DFT results

tetragonal ScAsS (P4/nmm)
functional: PET-OMat-S (machine-learned potential)
volume: 18.4 Å³/atom